The point defect V$_\text{Zn}^{×}$ (next to 6 Hf, 3 In and 2 Zn) in InZn$_{3}$Hf$_{2}$ [Fmmm] (36-atom cell, from the pure elements) was studied in vdW-DF3-opt2 (remark: doubtful: it includes the strain energy of another functional's geometry), where its formation energy equals 1.86 eV. The point defect V$_\text{Sr}^{×}$ in SrSe$_{2}$ [C2/c] (24-atom cell, Se-rich) was studied in r2SCAN, where its formation energy equals 1.86 eV. A neutral Ca vacancy in CaPt2Ga2 [P4/nmm] (30-atom cell, from the pure elements) was studied in PBEsol, where its formation energy equals 3.39 eV. Within PBEsol, a neutral Al vacancy in UPd5Al2 [Fmmm] (32-atom cell, from the pure elements) is found to have a formation energy of 1.97 eV.